Relaxed structures from a DFT study of the reaction AsH2C(CH3)3(g) → AsHC(CH3)3* + H* (dissociative adsorption; AsHC(CH3)3 goes to the Ge atom and H to the Sn atom) at neighbouring atoms of two dimers in one row (bare Ge and bare Sn) on clean Ge(001)-2×1

They can include metastable forms and reference structures, such as a clean host or a free molecule. Learned potentials proposed many of the starting structures, and made any amorphous part.

A slab (AsC4Ge111H43Sn), relaxed in r2SCAN+rVV10 with the first 64 atoms held:
160
Lattice="16.001 0 0 0 16.001 0 0 0 27.5" pbc="T T F"
H 2 0.829 6
H 6 0.829 6
H 10.001 0.829 6
H 14.001 0.829 6
H 2 3.171 6
H 6 3.171 6
H 10.001 3.171 6
H 14.001 3.171 6
H 2 4.829 6
H 6 4.829 6
H 10.001 4.829 6
H 14.001 4.829 6
H 2 7.171 6
H 6 7.171 6
H 10.001 7.171 6
H 14.001 7.171 6
H 2 8.83 6
H 6 8.83 6
H 10.001 8.83 6
H 14.001 8.83 6
H 2 11.172 6
H 6 11.172 6
H 10.001 11.172 6
H 14.001 11.172 6
H 2 12.83 6
H 6 12.83 6
H 10.001 12.83 6
H 14.001 12.83 6
H 2 15.172 6
H 6 15.172 6
H 10.001 15.172 6
H 14.001 15.172 6
Ge 2 2 7
Ge 6 2 7
Ge 10.001 2 7
Ge 14.001 2 7
Ge 2 6 7
Ge 6 6 7
Ge 10.001 6 7
Ge 14.001 6 7
Ge 2 10.001 7
Ge 6 10.001 7
Ge 10.001 10.001 7
Ge 14.001 10.001 7
Ge 2 14.001 7
Ge 6 14.001 7
Ge 10.001 14.001 7
Ge 14.001 14.001 7
Ge 0 2 8.414
Ge 4 2 8.414
Ge 8.001 2 8.414
Ge 12.001 2 8.414
Ge 0 6 8.414
Ge 4 6 8.414
Ge 8.001 6 8.414
Ge 12.001 6 8.414
Ge 0 10.001 8.414
Ge 4 10.001 8.414
Ge 8.001 10.001 8.414
Ge 12.001 10.001 8.414
Ge 0 14.001 8.414
Ge 4 14.001 8.414
Ge 8.001 14.001 8.414
Ge 12.001 14.001 8.414
Ge 4.062 0.002 9.818
Ge 7.993 -0.001 9.826
Ge 12.061 -0.002 9.823
Ge 15.989 0.001 9.822
Ge 4.011 4 9.823
Ge 7.941 4.001 9.826
Ge 12.014 3.997 9.82
Ge 15.933 4.002 9.826
Ge 4.061 7.998 9.82
Ge 7.992 8.002 9.828
Ge 12.052 8.001 9.827
Ge 15.984 7.999 9.823
Ge 4.019 12 9.826
Ge 7.946 12 9.828
Ge 12.017 12.002 9.819
Ge 15.935 12 9.823
Ge 2.033 0.002 11.142
Ge 1.965 4.002 11.145
Ge 9.977 3.999 11.144
Ge 2.03 8 11.141
Ge 1.968 12.001 11.139
Ge 9.984 11.991 11.148
Ge 10.029 8.009 11.166
Ge 10.035 15.981 11.157
Ge 6.026 0.007 11.317
Ge 14.033 0.004 11.321
Ge 5.967 4.005 11.325
Ge 13.964 4.005 11.332
Ge 6.025 7.998 11.321
Ge 14.025 7.998 11.322
Ge 5.976 12.001 11.334
Ge 13.967 11.997 11.328
Ge 1.998 2.001 12.534
Ge 10.005 1.991 12.53
Ge 1.992 6.004 12.536
Ge 9.983 5.99 12.529
Ge 1.991 10.001 12.529
Ge 1.999 14.001 12.53
Ge 10.004 13.975 12.549
Ge 9.987 10.02 12.554
Ge 5.995 2.005 12.781
Ge 13.998 2 12.784
Ge 5.999 6.001 12.79
Ge 13.972 6.007 12.794
Ge 6.001 9.991 12.783
Ge 13.976 9.991 12.784
Ge 5.994 14.017 12.778
Ge 14.001 14.007 12.776
Ge 3.913 1.881 14.126
Ge 11.917 1.866 14.128
Ge 0.081 2.129 14.125
Ge 8.079 2.148 14.117
Ge 0.069 5.868 14.122
Ge 8.102 5.865 14.092
Ge 3.912 6.138 14.129
Ge 11.883 6.154 14.14
Ge 11.902 9.848 14.146
Ge 3.91 9.887 14.115
Ge 0.068 10.135 14.112
Ge 8.089 10.083 14.101
Ge 0.082 13.876 14.117
Ge 8.07 13.932 14.116
Ge 3.913 14.141 14.125
Ge 11.93 14.126 14.129
Ge 0.982 0.001 14.912
Ge 8.992 0.04 14.889
Ge 3.011 4.01 14.916
Ge 11.02 4.002 14.886
Ge 0.952 8.004 14.907
Ge 3.007 12.014 14.909
Ge 11.104 11.996 14.961
Ge 8.841 7.967 15.127
Ge 3.373 0.009 15.737
Ge 11.376 -0.001 15.735
Ge 0.618 4.002 15.736
Ge 8.645 4.004 15.691
Ge 3.342 8.02 15.714
Ge 0.609 12.002 15.728
Ge 11.349 7.995 15.806
Sn 8.561 12.013 15.958
H 6.082 8.759 16.799
H 6.525 5.332 17.085
As 7.434 8.217 17.196
H 5.102 6.304 17.529
C 6.019 5.845 17.907
H 7.914 9.371 18.035
H 8.747 5.713 18.31
H 5.739 5.086 18.644
C 6.924 6.871 18.578
C 8.208 6.24 19.1
H 5.279 8.109 19.29
H 8.874 6.982 19.546
C 6.175 7.619 19.675
H 7.956 5.508 19.873
H 6.803 8.366 20.164
H 5.858 6.898 20.435

A slab (AsC4Ge111H43Sn), relaxed in r2SCAN+rVV10 with the first 64 atoms held:
160
Lattice="16.001 0 0 0 16.001 0 0 0 27.5" pbc="T T F"
H 2 0.829 6
H 6 0.829 6
H 10.001 0.829 6
H 14.001 0.829 6
H 2 3.171 6
H 6 3.171 6
H 10.001 3.171 6
H 14.001 3.171 6
H 2 4.829 6
H 6 4.829 6
H 10.001 4.829 6
H 14.001 4.829 6
H 2 7.171 6
H 6 7.171 6
H 10.001 7.171 6
H 14.001 7.171 6
H 2 8.83 6
H 6 8.83 6
H 10.001 8.83 6
H 14.001 8.83 6
H 2 11.172 6
H 6 11.172 6
H 10.001 11.172 6
H 14.001 11.172 6
H 2 12.83 6
H 6 12.83 6
H 10.001 12.83 6
H 14.001 12.83 6
H 2 15.172 6
H 6 15.172 6
H 10.001 15.172 6
H 14.001 15.172 6
Ge 2 2 7
Ge 6 2 7
Ge 10.001 2 7
Ge 14.001 2 7
Ge 2 6 7
Ge 6 6 7
Ge 10.001 6 7
Ge 14.001 6 7
Ge 2 10.001 7
Ge 6 10.001 7
Ge 10.001 10.001 7
Ge 14.001 10.001 7
Ge 2 14.001 7
Ge 6 14.001 7
Ge 10.001 14.001 7
Ge 14.001 14.001 7
Ge 0 2 8.414
Ge 4 2 8.414
Ge 8.001 2 8.414
Ge 12.001 2 8.414
Ge 0 6 8.414
Ge 4 6 8.414
Ge 8.001 6 8.414
Ge 12.001 6 8.414
Ge 0 10.001 8.414
Ge 4 10.001 8.414
Ge 8.001 10.001 8.414
Ge 12.001 10.001 8.414
Ge 0 14.001 8.414
Ge 4 14.001 8.414
Ge 8.001 14.001 8.414
Ge 12.001 14.001 8.414
Ge 4.062 0.003 9.821
Ge 7.993 -0.001 9.829
Ge 12.056 -0.001 9.827
Ge 15.989 0.002 9.822
Ge 4.017 4.001 9.826
Ge 7.938 4 9.824
Ge 12.014 3.995 9.816
Ge 15.939 3.999 9.819
Ge 4.064 7.999 9.824
Ge 7.992 8.002 9.83
Ge 12.048 8.002 9.829
Ge 15.987 8 9.821
Ge 4.023 12 9.829
Ge 7.942 12 9.828
Ge 12.012 12.003 9.818
Ge 15.94 12.003 9.817
Ge 2.033 0.003 11.144
Ge 1.967 3.999 11.139
Ge 9.975 3.992 11.136
Ge 2.031 8.002 11.142
Ge 1.97 12.004 11.137
Ge 9.978 11.988 11.147
Ge 10.025 8.01 11.176
Ge 10.031 15.982 11.168
Ge 6.027 0.008 11.323
Ge 14.031 0.005 11.321
Ge 5.972 4.01 11.336
Ge 13.969 3.994 11.314
Ge 6.029 7.998 11.33
Ge 14.027 7.998 11.314
Ge 5.979 11.996 11.345
Ge 13.97 12.009 11.311
Ge 1.998 2.003 12.533
Ge 9.997 1.997 12.538
Ge 1.989 5.998 12.528
Ge 9.982 5.978 12.523
Ge 1.989 10.006 12.527
Ge 2 14.001 12.53
Ge 9.969 10.025 12.566
Ge 9.999 13.968 12.553
Ge 5.998 2.007 12.789
Ge 13.997 2.002 12.784
Ge 6.01 6.008 12.809
Ge 13.984 5.99 12.764
Ge 6.006 9.984 12.806
Ge 13.988 10.007 12.753
Ge 5.997 14.016 12.785
Ge 14.003 14.008 12.774
Ge 3.911 1.878 14.129
Ge 11.912 1.881 14.129
Ge 0.08 2.129 14.123
Ge 8.077 2.165 14.139
Ge 0.059 5.854 14.106
Ge 8.121 5.869 14.119
Ge 3.901 6.132 14.123
Ge 11.906 6.131 14.1
Ge 3.901 9.877 14.121
Ge 11.924 9.878 14.105
Ge 0.058 10.147 14.101
Ge 0.083 13.875 14.118
Ge 8.072 13.935 14.129
Ge 3.912 14.136 14.126
Ge 11.931 14.129 14.126
Ge 8.087 10.092 14.157
Ge 0.982 0.001 14.911
Ge 8.996 0.05 14.889
Ge 3.007 4.005 14.916
Ge 11.014 4.01 14.911
Ge 0.919 8.002 14.86
Ge 3.008 12.007 14.911
Ge 11.117 12.001 14.972
Ge 8.929 7.978 15.109
Ge 3.371 0.005 15.737
Ge 11.377 0.005 15.728
Ge 0.612 4.002 15.734
Ge 8.629 4.018 15.739
Ge 3.278 8.006 15.695
Ge 11.44 8.002 15.714
Ge 0.61 12.001 15.728
Sn 8.573 12.026 15.992
H 5.844 6.618 16.727
H 5.832 9.216 17.012
As 8.41 7.855 17.554
C 5.929 6.536 17.813
H 6.46 5.61 18.046
H 9.141 6.677 18.136
C 5.915 9.056 18.09
H 4.914 6.463 18.215
H 9.092 8.961 18.315
C 6.626 7.749 18.419
H 4.898 9.027 18.492
H 6.431 9.914 18.528
C 6.818 7.584 19.921
H 7.354 6.664 20.163
H 5.834 7.531 20.398
H 7.354 8.428 20.359

A slab (AsC4Ge111H43Sn), relaxed in r2SCAN+rVV10 with the first 64 atoms held:
160
Lattice="16.001 0 0 0 16.001 0 0 0 27.5" pbc="T T F"
H 2 0.829 6
H 6 0.829 6
H 10.001 0.829 6
H 14.001 0.829 6
H 2 3.171 6
H 6 3.171 6
H 10.001 3.171 6
H 14.001 3.171 6
H 2 4.829 6
H 6 4.829 6
H 10.001 4.829 6
H 14.001 4.829 6
H 2 7.171 6
H 6 7.171 6
H 10.001 7.171 6
H 14.001 7.171 6
H 2 8.83 6
H 6 8.83 6
H 10.001 8.83 6
H 14.001 8.83 6
H 2 11.172 6
H 6 11.172 6
H 10.001 11.172 6
H 14.001 11.172 6
H 2 12.83 6
H 6 12.83 6
H 10.001 12.83 6
H 14.001 12.83 6
H 2 15.172 6
H 6 15.172 6
H 10.001 15.172 6
H 14.001 15.172 6
Ge 2 2 7
Ge 6 2 7
Ge 10.001 2 7
Ge 14.001 2 7
Ge 2 6 7
Ge 6 6 7
Ge 10.001 6 7
Ge 14.001 6 7
Ge 2 10.001 7
Ge 6 10.001 7
Ge 10.001 10.001 7
Ge 14.001 10.001 7
Ge 2 14.001 7
Ge 6 14.001 7
Ge 10.001 14.001 7
Ge 14.001 14.001 7
Ge 0 2 8.414
Ge 4 2 8.414
Ge 8.001 2 8.414
Ge 12.001 2 8.414
Ge 0 6 8.414
Ge 4 6 8.414
Ge 8.001 6 8.414
Ge 12.001 6 8.414
Ge 0 10.001 8.414
Ge 4 10.001 8.414
Ge 8.001 10.001 8.414
Ge 12.001 10.001 8.414
Ge 0 14.001 8.414
Ge 4 14.001 8.414
Ge 8.001 14.001 8.414
Ge 12.001 14.001 8.414
Ge 4.06 0.003 9.82
Ge 7.992 -0.001 9.828
Ge 12.055 -0.001 9.829
Ge 15.985 0.002 9.823
Ge 4.013 4 9.822
Ge 7.941 4 9.824
Ge 12.02 3.995 9.818
Ge 15.936 4.001 9.825
Ge 4.06 7.999 9.819
Ge 7.992 8.002 9.826
Ge 12.054 8.002 9.826
Ge 15.985 8 9.823
Ge 4.019 12.001 9.826
Ge 7.945 12.001 9.827
Ge 12.019 12.003 9.82
Ge 15.938 12 9.824
Ge 2.03 0.002 11.142
Ge 1.967 4.002 11.144
Ge 9.981 3.99 11.134
Ge 2.031 8.002 11.141
Ge 1.97 12.001 11.142
Ge 9.984 11.993 11.144
Ge 10.03 8.011 11.163
Ge 10.03 15.983 11.169
Ge 6.026 0.008 11.319
Ge 14.028 0.005 11.327
Ge 5.968 4.004 11.324
Ge 13.968 4.003 11.332
Ge 6.024 7.998 11.317
Ge 14.026 7.998 11.323
Ge 5.976 12.003 11.333
Ge 13.97 11.999 11.329
Ge 1.995 2.001 12.532
Ge 9.995 1.997 12.54
Ge 1.996 6.003 12.533
Ge 9.996 5.982 12.509
Ge 1.996 10.001 12.533
Ge 9.983 10.023 12.549
Ge 1.998 14.002 12.53
Ge 9.997 13.97 12.556
Ge 5.995 2.006 12.784
Ge 13.992 2.003 12.792
Ge 6.003 6.002 12.784
Ge 13.981 6.004 12.794
Ge 6 9.991 12.779
Ge 13.986 9.993 12.784
Ge 5.995 14.017 12.779
Ge 14 14.006 12.782
Ge 3.91 1.875 14.124
Ge 11.904 1.883 14.138
Ge 0.081 2.128 14.126
Ge 8.071 2.166 14.135
Ge 0.078 5.87 14.124
Ge 8.118 5.87 14.065
Ge 3.916 6.13 14.124
Ge 11.886 6.145 14.128
Ge 3.916 9.875 14.12
Ge 11.905 9.863 14.132
Ge 0.078 10.128 14.12
Ge 8.085 10.089 14.099
Ge 0.084 13.872 14.122
Ge 8.066 13.933 14.128
Ge 3.913 14.136 14.122
Ge 11.925 14.127 14.134
Ge 0.984 -0.001 14.913
Ge 8.987 0.05 14.893
Ge 3.009 4.004 14.912
Ge 10.994 4.014 14.912
Ge 0.976 7.999 14.915
Ge 3.016 12.005 14.907
Ge 11.094 11.998 14.968
Ge 8.852 7.976 15.1
Ge 3.374 0.003 15.736
Ge 11.368 0.005 15.734
Ge 0.62 4.001 15.735
Ge 8.603 4.039 15.716
Ge 3.369 8.005 15.728
Ge 0.624 11.999 15.73
Ge 11.362 8.002 15.769
Sn 8.548 12 15.968
H 6.525 6.784 17.226
As 7.523 7.91 17.219
H 6.581 9.075 17.373
H 10.006 6.565 18.246
H 9.995 9.099 18.434
H 8.631 5.616 18.835
C 9.224 6.516 19.008
C 8.366 7.776 19.014
C 9.218 9.026 19.198
H 8.618 9.938 19.172
H 6.627 6.815 19.91
H 9.714 6.417 19.981
H 6.624 8.582 20.048
C 7.258 7.694 20.056
H 9.713 8.976 20.172
H 7.712 7.617 21.049

A slab (AsC4Ge111H45Sn), relaxed in r2SCAN+rVV10 with the first 64 atoms held:
162
Lattice="16.001 0 0 0 16.001 0 0 0 27.5" pbc="T T F"
H 2 0.829 6
H 6 0.829 6
H 10.001 0.829 6
H 14.001 0.829 6
H 2 3.171 6
H 6 3.171 6
H 10.001 3.171 6
H 14.001 3.171 6
H 2 4.829 6
H 6 4.829 6
H 10.001 4.829 6
H 14.001 4.829 6
H 2 7.171 6
H 6 7.171 6
H 10.001 7.171 6
H 14.001 7.171 6
H 2 8.83 6
H 6 8.83 6
H 10.001 8.83 6
H 14.001 8.83 6
H 2 11.172 6
H 6 11.172 6
H 10.001 11.172 6
H 14.001 11.172 6
H 2 12.83 6
H 6 12.83 6
H 10.001 12.83 6
H 14.001 12.83 6
H 2 15.172 6
H 6 15.172 6
H 10.001 15.172 6
H 14.001 15.172 6
Ge 2 2 7
Ge 6 2 7
Ge 10.001 2 7
Ge 14.001 2 7
Ge 2 6 7
Ge 6 6 7
Ge 10.001 6 7
Ge 14.001 6 7
Ge 2 10.001 7
Ge 6 10.001 7
Ge 10.001 10.001 7
Ge 14.001 10.001 7
Ge 2 14.001 7
Ge 6 14.001 7
Ge 10.001 14.001 7
Ge 14.001 14.001 7
Ge 0 2 8.414
Ge 4 2 8.414
Ge 8.001 2 8.414
Ge 12.001 2 8.414
Ge 0 6 8.414
Ge 4 6 8.414
Ge 8.001 6 8.414
Ge 12.001 6 8.414
Ge 0 10.001 8.414
Ge 4 10.001 8.414
Ge 8.001 10.001 8.414
Ge 12.001 10.001 8.414
Ge 0 14.001 8.414
Ge 4 14.001 8.414
Ge 8.001 14.001 8.414
Ge 12.001 14.001 8.414
Ge 4.053 0.003 9.814
Ge 7.992 0.003 9.822
Ge 12.061 0 9.822
Ge 15.984 0.001 9.824
Ge 4.016 4.002 9.827
Ge 7.942 4 9.827
Ge 12.01 3.999 9.825
Ge 15.939 4.001 9.823
Ge 4.058 7.997 9.821
Ge 7.985 7.999 9.823
Ge 12.045 7.999 9.825
Ge 15.985 8 9.826
Ge 4.017 12.001 9.827
Ge 7.956 12.001 9.824
Ge 12.023 12.003 9.82
Ge 15.94 12 9.826
Ge 2.029 0 11.143
Ge 1.969 4.002 11.146
Ge 2.031 7.999 11.147
Ge 1.971 11.997 11.148
Ge 9.99 11.999 11.144
Ge 10.033 15.985 11.149
Ge 9.972 4.011 11.157
Ge 10.019 8.009 11.156
Ge 6.019 0.013 11.303
Ge 5.973 4.012 11.333
Ge 13.969 3.997 11.325
Ge 6.022 7.988 11.322
Ge 14.018 8.003 11.321
Ge 5.985 11.998 11.322
Ge 13.974 12.003 11.334
Ge 14.027 15.995 11.329
Ge 1.999 2 12.532
Ge 10.011 1.992 12.531
Ge 1.998 6.001 12.54
Ge 9.954 6.007 12.539
Ge 2.001 9.997 12.541
Ge 10.011 10.012 12.518
Ge 2 14.001 12.533
Ge 10.042 13.992 12.527
Ge 5.987 2.001 12.776
Ge 14.006 1.998 12.786
Ge 6.011 6 12.812
Ge 14.007 6.002 12.779
Ge 5.988 9.992 12.77
Ge 14 9.991 12.789
Ge 5.975 14.02 12.753
Ge 13.989 14.006 12.8
Ge 8.102 9.929 14.03
Ge 8.076 14.052 14.041
Ge 11.928 1.849 14.138
Ge 3.91 1.877 14.128
Ge 0.088 2.125 14.127
Ge 8.073 2.155 14.107
Ge 0.083 5.871 14.135
Ge 8.105 5.894 14.148
Ge 11.898 6.032 14.089
Ge 3.915 6.136 14.136
Ge 3.919 9.87 14.133
Ge 11.889 9.996 14.085
Ge 0.084 10.126 14.131
Ge 0.083 13.869 14.123
Ge 3.912 14.138 14.127
Ge 11.895 14.094 14.125
Ge 9.04 0.092 14.912
Ge 10.964 3.942 14.925
Ge 3.013 4.008 14.918
Ge 0.987 8 14.923
Ge 3.023 12.003 14.914
Ge 0.986 15.995 14.914
Ge 8.66 7.959 15.361
Ge 11.175 8.01 15.362
Ge 11.421 12.03 15.363
Sn 8.76 11.997 15.514
Ge 3.378 0.006 15.742
Ge 0.619 3.994 15.743
Ge 8.586 3.985 15.713
Ge 0.628 12.002 15.739
Ge 11.418 15.976 15.741
Ge 3.383 8.005 15.754
H 11.745 7.992 16.793
H 12.057 11.996 16.764
H 8.112 12.082 17.103
H 6.71 5.676 17.194
As 7.469 8.606 17.401
H 9.253 6.025 17.697
H 8.691 9.332 17.953
C 6.513 6.049 18.202
H 5.52 6.506 18.207
C 8.964 6.404 18.68
C 7.582 7.039 18.655
H 6.495 5.185 18.874
H 9.724 7.116 19.007
H 8.972 5.554 19.373
C 7.231 7.595 20.034
H 6.253 8.081 20.038
H 7.975 8.316 20.379
H 7.199 6.775 20.759

A slab (AsC4Ge111H43Sn), relaxed in r2SCAN+rVV10 with the first 64 atoms held:
160
Lattice="16.001 0 0 0 16.001 0 0 0 27.5" pbc="T T F"
H 2 0.829 6
H 6 0.829 6
H 10.001 0.829 6
H 14.001 0.829 6
H 2 3.171 6
H 6 3.171 6
H 10.001 3.171 6
H 14.001 3.171 6
H 2 4.829 6
H 6 4.829 6
H 10.001 4.829 6
H 14.001 4.829 6
H 2 7.171 6
H 6 7.171 6
H 10.001 7.171 6
H 14.001 7.171 6
H 2 8.83 6
H 6 8.83 6
H 10.001 8.83 6
H 14.001 8.83 6
H 2 11.172 6
H 6 11.172 6
H 10.001 11.172 6
H 14.001 11.172 6
H 2 12.83 6
H 6 12.83 6
H 10.001 12.83 6
H 14.001 12.83 6
H 2 15.172 6
H 6 15.172 6
H 10.001 15.172 6
H 14.001 15.172 6
Ge 2 2 7
Ge 6 2 7
Ge 10.001 2 7
Ge 14.001 2 7
Ge 2 6 7
Ge 6 6 7
Ge 10.001 6 7
Ge 14.001 6 7
Ge 2 10.001 7
Ge 6 10.001 7
Ge 10.001 10.001 7
Ge 14.001 10.001 7
Ge 2 14.001 7
Ge 6 14.001 7
Ge 10.001 14.001 7
Ge 14.001 14.001 7
Ge 0 2 8.414
Ge 4 2 8.414
Ge 8.001 2 8.414
Ge 12.001 2 8.414
Ge 0 6 8.414
Ge 4 6 8.414
Ge 8.001 6 8.414
Ge 12.001 6 8.414
Ge 0 10.001 8.414
Ge 4 10.001 8.414
Ge 8.001 10.001 8.414
Ge 12.001 10.001 8.414
Ge 0 14.001 8.414
Ge 4 14.001 8.414
Ge 8.001 14.001 8.414
Ge 12.001 14.001 8.414
Ge 4.049 0.005 9.81
Ge 12.064 -0.002 9.82
Ge 15.99 0.003 9.817
Ge 4.011 4.002 9.827
Ge 7.94 4.001 9.831
Ge 12.005 3.997 9.829
Ge 15.932 4.002 9.826
Ge 4.06 7.995 9.818
Ge 7.995 8.005 9.837
Ge 12.057 8 9.828
Ge 15.991 7.998 9.824
Ge 4.016 12 9.825
Ge 7.947 12 9.825
Ge 12.025 12.002 9.819
Ge 15.941 11.999 9.823
Ge 7.986 15.998 9.823
Ge 2.028 0.006 11.143
Ge 1.963 4.005 11.146
Ge 2.034 7.998 11.145
Ge 1.971 11.996 11.146
Ge 9.988 11.98 11.14
Ge 10.035 15.99 11.144
Ge 9.967 4.014 11.165
Ge 10.042 7.992 11.177
Ge 6.01 0.022 11.299
Ge 14.037 0.012 11.315
Ge 5.967 4.019 11.332
Ge 13.962 4.009 11.332
Ge 6.018 7.983 11.32
Ge 14.032 7.987 11.32
Ge 5.978 11.993 11.326
Ge 13.974 11.993 11.329
Ge 1.997 2.004 12.534
Ge 10.01 1.983 12.532
Ge 1.992 6.002 12.544
Ge 2.001 9.997 12.539
Ge 1.996 14.003 12.525
Ge 10.001 13.973 12.52
Ge 9.959 5.997 12.575
Ge 9.988 10.018 12.554
Ge 5.948 14.027 12.739
Ge 5.979 2.009 12.775
Ge 14.001 2.005 12.785
Ge 6.014 6.003 12.819
Ge 13.967 6.003 12.804
Ge 5.974 9.98 12.769
Ge 13.998 9.98 12.778
Ge 14.02 14.014 12.762
Ge 8.034 14.086 14.035
Ge 3.905 1.885 14.131
Ge 11.918 1.889 14.129
Ge 0.082 2.134 14.129
Ge 8.062 2.192 14.105
Ge 0.065 5.87 14.127
Ge 3.913 6.14 14.134
Ge 11.927 9.791 14.136
Ge 3.913 9.864 14.139
Ge 8.067 9.853 14.05
Ge 0.079 10.119 14.118
Ge 0.088 13.875 14.119
Ge 3.899 14.14 14.126
Ge 11.94 14.163 14.089
Ge 8.099 5.933 14.16
Ge 11.883 6.161 14.16
Ge 0.983 0.005 14.912
Ge 9.011 0.124 14.907
Ge 3.012 4.016 14.925
Ge 10.997 4.018 14.893
Ge 0.974 7.992 14.915
Ge 3.017 11.998 14.906
Ge 11.295 11.984 14.927
Ge 8.743 7.942 15.419
Sn 8.667 11.985 15.455
Ge 3.374 0.009 15.743
Ge 11.4 0.009 15.737
Ge 0.617 4.004 15.741
Ge 8.623 4.014 15.696
Ge 0.621 11.996 15.726
Ge 3.365 8.002 15.754
Ge 11.32 7.99 15.825
H 6.585 5.558 17.132
H 8.297 12.107 17.127
As 7.223 8.536 17.259
H 9.039 6.011 17.846
H 5.273 6.39 17.985
H 8.297 9.366 17.953
C 6.278 5.974 18.095
C 7.264 7.027 18.593
H 6.224 5.145 18.808
C 8.657 6.444 18.774
H 9.367 7.201 19.114
H 8.63 5.642 19.522
H 5.779 8.084 19.792
C 6.766 7.63 19.905
H 7.453 8.389 20.285
H 6.685 6.842 20.662

A slab (AsC4Ge111H43Sn), relaxed in r2SCAN+rVV10 with the first 64 atoms held:
160
Lattice="16.001 0 0 0 16.001 0 0 0 27.5" pbc="T T F"
H 2 0.829 6
H 6 0.829 6
H 10.001 0.829 6
H 14.001 0.829 6
H 2 3.171 6
H 6 3.171 6
H 10.001 3.171 6
H 14.001 3.171 6
H 2 4.829 6
H 6 4.829 6
H 10.001 4.829 6
H 14.001 4.829 6
H 2 7.171 6
H 6 7.171 6
H 10.001 7.171 6
H 14.001 7.171 6
H 2 8.83 6
H 6 8.83 6
H 10.001 8.83 6
H 14.001 8.83 6
H 2 11.172 6
H 6 11.172 6
H 10.001 11.172 6
H 14.001 11.172 6
H 2 12.83 6
H 6 12.83 6
H 10.001 12.83 6
H 14.001 12.83 6
H 2 15.172 6
H 6 15.172 6
H 10.001 15.172 6
H 14.001 15.172 6
Ge 2 2 7
Ge 6 2 7
Ge 10.001 2 7
Ge 14.001 2 7
Ge 2 6 7
Ge 6 6 7
Ge 10.001 6 7
Ge 14.001 6 7
Ge 2 10.001 7
Ge 6 10.001 7
Ge 10.001 10.001 7
Ge 14.001 10.001 7
Ge 2 14.001 7
Ge 6 14.001 7
Ge 10.001 14.001 7
Ge 14.001 14.001 7
Ge 0 2 8.414
Ge 4 2 8.414
Ge 8.001 2 8.414
Ge 12.001 2 8.414
Ge 0 6 8.414
Ge 4 6 8.414
Ge 8.001 6 8.414
Ge 12.001 6 8.414
Ge 0 10.001 8.414
Ge 4 10.001 8.414
Ge 8.001 10.001 8.414
Ge 12.001 10.001 8.414
Ge 0 14.001 8.414
Ge 4 14.001 8.414
Ge 8.001 14.001 8.414
Ge 12.001 14.001 8.414
Ge 4.052 0.003 9.813
Ge 7.989 0.001 9.821
Ge 12.06 -0.001 9.822
Ge 15.985 0.001 9.823
Ge 4.014 4.001 9.825
Ge 7.941 4.001 9.827
Ge 12.01 3.999 9.825
Ge 15.94 4.001 9.822
Ge 4.059 7.996 9.82
Ge 7.985 8.001 9.827
Ge 12.046 7.999 9.827
Ge 15.986 8 9.825
Ge 4.018 12.001 9.826
Ge 7.958 11.999 9.83
Ge 12.024 12.002 9.822
Ge 15.941 12.001 9.825
Ge 2.029 0 11.143
Ge 1.968 4.001 11.145
Ge 2.031 8 11.146
Ge 1.972 11.998 11.147
Ge 10.032 15.982 11.147
Ge 9.971 4.008 11.155
Ge 10.023 8.003 11.165
Ge 9.997 11.991 11.158
Ge 6.017 0.014 11.302
Ge 5.969 4.01 11.33
Ge 13.971 3.997 11.322
Ge 6.019 7.988 11.323
Ge 14.021 8.002 11.32
Ge 5.982 12 11.323
Ge 13.977 12.006 11.333
Ge 14.029 15.999 11.325
Ge 1.999 2 12.533
Ge 10.009 1.989 12.525
Ge 1.997 6 12.538
Ge 9.944 6.004 12.549
Ge 2.003 9.998 12.54
Ge 9.988 10.002 12.544
Ge 1.999 14.001 12.532
Ge 10.034 13.985 12.535
Ge 5.987 2.002 12.776
Ge 14.006 2 12.783
Ge 6.004 5.997 12.809
Ge 14.008 6.001 12.776
Ge 5.978 9.993 12.77
Ge 14.006 9.992 12.785
Ge 5.972 14.023 12.753
Ge 13.993 14.011 12.796
Ge 8.065 14.052 14.05
Ge 3.91 1.876 14.128
Ge 11.924 1.863 14.125
Ge 0.087 2.126 14.127
Ge 8.074 2.159 14.102
Ge 0.082 5.87 14.132
Ge 8.089 5.886 14.15
Ge 3.912 6.135 14.134
Ge 11.909 6.053 14.095
Ge 3.916 9.869 14.138
Ge 8.073 9.93 14.051
Ge 11.912 10.003 14.101
Ge 0.085 10.128 14.127
Ge 0.083 13.871 14.122
Ge 3.911 14.138 14.127
Ge 11.908 14.111 14.125
Ge 9.04 0.094 14.905
Ge 3.012 4.006 14.918
Ge 10.974 3.961 14.911
Ge 0.983 7.999 14.918
Ge 3.021 12.003 14.913
Ge 0.985 15.997 14.914
Ge 8.637 7.95 15.36
Ge 11.184 8.018 15.397
Ge 11.447 12.042 15.38
Sn 8.766 11.998 15.517
Ge 3.377 0.006 15.743
Ge 0.619 3.996 15.742
Ge 8.596 3.983 15.713
Ge 0.625 12.003 15.737
Ge 11.419 15.995 15.731
Ge 3.376 8.002 15.754
H 8.097 12.087 17.098
H 6.696 5.637 17.209
As 7.41 8.58 17.383
H 9.232 6.022 17.697
H 8.608 9.344 17.936
C 6.5 6.016 18.216
H 5.499 6.455 18.226
C 8.946 6.415 18.676
C 7.555 7.027 18.654
H 6.501 5.156 18.894
H 9.699 7.144 18.984
H 8.974 5.577 19.383
C 7.203 7.59 20.03
H 6.22 8.066 20.034
H 7.941 8.32 20.367
H 7.18 6.774 20.761
